## CaGeP2S6 in P1
DFT-r2SCAN results
mass density: 2.47 g/cm^3
E_hull (compound itself excluded from the hull): 64 meV/atom
E_coh: 3.76 eV/atom

## BeNiO3 in P63/mmc
r2SCAN+U results
mass density: 4.18 g/cm^3
E_hull (compound itself excluded from the hull): 148 meV/atom

## TiNi3 in P63/mmc
DFT-r2SCAN results
mass density: 8.16 g/cm^3
E_hull (compound itself excluded from the hull): 15 meV/atom
E_coh: 5.11 eV/atom
density of states at the Fermi energy: 0.28 per eV per atom

## AgBiSnSe3 in P3m1
r2SCAN+rVV10 results
mass density: 7.33 g/cm^3
E_hull (compound itself excluded from the hull): 26 meV/atom
E_coh: 3.24 eV/atom

## Ba10Au5Al in Fmm2
DFT-r2SCAN results
mass density: 6.36 g/cm^3
E_hull (compound itself excluded from the hull): 55 meV/atom
E_coh: 3.07 eV/atom
density of states at the Fermi energy: 0.82 per eV per atom

## HfPdAu in I4mm
DFT-r2SCAN results
mass density: 15.21 g/cm^3
E_hull (compound itself excluded from the hull): -33 meV/atom
E_coh: 5.44 eV/atom
density of states at the Fermi energy: 0.33 per eV per atom

## ErMg2S3 in P-3m1
DFT-r2SCAN results
mass density: 4.66 g/cm^3
E_hull (compound itself excluded from the hull): 78 meV/atom
density of states at the Fermi energy: 0.19 per eV per atom

## Sr2Mg2Sb3 in C2/m
r2SCAN+rVV10 results
mass density: 4.49 g/cm^3
E_hull (compound itself excluded from the hull): 15 meV/atom
E_coh: 3.25 eV/atom

## LiIn2GeAs in R3m
r2SCAN+rVV10 results
mass density: 5.36 g/cm^3
E_hull (compound itself excluded from the hull): 17 meV/atom
E_coh: 3.13 eV/atom
density of states at the Fermi energy: 0.01 per eV per atom

## ordered Ga0.25Al0.75Sb in P-43m
r2SCAN+rVV10 results
mass density: 4.56 g/cm^3
E_hull (compound itself excluded from the hull): 2 meV/atom
E_coh: 3.41 eV/atom

## PbSn2GeTe4 in Cm
r2SCAN+rVV10 results
mass density: 6.80 g/cm^3
E_coh: 3.27 eV/atom

## Sb2O2BrF in P-1
r2SCAN+rVV10 results
mass density: 5.17 g/cm^3
E_hull (compound itself excluded from the hull): 31 meV/atom
E_coh: 3.79 eV/atom